{"formula": "LaGa3Al", "sg": "I4mm", "xc": "PBEsol", "incompressibility [GPa]": 73}
{"formula": "PbGeO₄", "sg": "#119", "xc": "PBEsol", "incompressibility [GPa]": 135}
{"formula": "TaRu₅Si₄", "sg": "#123", "xc": "GAM", "incompressibility [GPa]": 290}
{"formula": "InGa₅As₅Sb", "sg": "#156", "xc": "GFN1-xTB (tight binding)", "incompressibility [GPa]": 58}
{"formula": "CaIrSn", "sg": "#129", "xc": "PBEsol", "incompressibility [GPa]": 72}
{"formula": "BaSrZn₂O₄", "sg": "#31", "xc": "SevenNet-0+D3(BJ) (machine-learned potential)", "incompressibility [GPa]": 96}
{"formula": "Li₃BiSe₄", "sg": "#65", "xc": "PBEsol", "incompressibility [GPa]": 48}
{"formula": "YZrPt", "sg": "P4/nmm", "xc": "HSE06", "incompressibility [GPa]": 100}
{"formula": "Ca₄TeO₃", "sg": "#221", "xc": "LDA", "incompressibility [GPa]": 75}
{"formula": "MoWAu10", "sg": "C2/m", "xc": "EAM (force field)", "incompressibility [GPa]": 158}
{"formula": "BaAs2Te4", "sg": "R-3m", "xc": "rVV10", "incompressibility [GPa]": 38}
{"formula": "HgGeF₆", "sg": "#148", "xc": "PET-MAD-S 1.6 (machine-learned potential)", "incompressibility [GPa]": 28}
{"formula": "YSc₂GaN₄", "sg": "#6", "xc": "PBEsol", "incompressibility [GPa]": 139}
{"formula": "RbICl₂", "sg": "#166", "xc": "LDA", "incompressibility [GPa]": 19}
{"formula": "cubic SrF2", "sg": "Fm-3m", "case": "started as Pnma", "xc": "PBEsol", "incompressibility [GPa]": 74, "experiment": "bulk modulus = 69.9 GPa (300 K, from single-crystal elastic constants)"}
{"formula": "Ca2RhCuN", "sg": "P4/mmm", "xc": "PBEsol", "incompressibility [GPa]": 84}
{"formula": "RbAlPH", "sg": "P63mc", "xc": "LDA", "incompressibility [GPa]": 45}
{"formula": "In₇SnPb", "sg": "#149", "xc": "HSE06", "incompressibility [GPa]": 42}
{"formula": "TaNb6VSe4", "sg": "I4mm", "xc": "rVV10", "incompressibility [GPa]": 75}
{"formula": "TiPtSSe₃", "sg": "#156", "xc": "rVV10", "incompressibility [GPa]": 43}
{"formula": "Sr₃Mn₂O₈", "sg": "#166", "xc": "PBEsol", "incompressibility [GPa]": 90}
{"formula": "CoNiB₂", "sg": "#31", "xc": "PET-OMat-S (machine-learned potential)", "incompressibility [GPa]": 276}
{"formula": "TaRuBi", "sg": "#216", "xc": "PBEsol", "incompressibility [GPa]": 174}
{"formula": "Zr₃AgZn₂", "sg": "#123", "xc": "PBEsol", "incompressibility [GPa]": 118}
{"formula": "Nb2WMo", "sg": "Cmm2", "xc": "MACE-MPA-0 (machine-learned potential)", "incompressibility [GPa]": 264}
{"formula": "Li₂Ba₂ZrSe₃S₂", "sg": "#12", "xc": "PBEsol", "incompressibility [GPa]": 42}
{"formula": "NbTaAl₆", "sg": "#12", "xc": "PBEsol", "incompressibility [GPa]": 136}
{"formula": "Rb₃K₃Te₂F₂", "sg": "#69", "xc": "PET-MAD-S 1.6 (machine-learned potential)", "incompressibility [GPa]": 22}
{"formula": "Hg₅AuCu₂", "sg": "#139", "xc": "MACE-MPA-0 (machine-learned potential)", "incompressibility [GPa]": 71}
{"formula": "TaPdAl", "sg": "I4mm", "xc": "HSE06", "incompressibility [GPa]": 188}
{"formula": "Cs₂TlInCl₄", "sg": "#10", "xc": "PET-OMat-S (machine-learned potential)", "incompressibility [GPa]": 15}
{"formula": "CaCu2SiTe4", "sg": "I-42m", "xc": "HSEsol", "remark": "doubtful: the cell is unstable against strain in DFT", "incompressibility [GPa]": 47}